{"compound": "SnTi₃O₈", "space_group": "Immm", "method": "rigid-ion Morse (force field)", "remark": "doubtful: the cell and its end members may not have kept one structure", "energy relative to the composition-weighted average of TiO₂ and SnO₂ in their P42/mnm forms [meV atom⁻¹]": 6.838}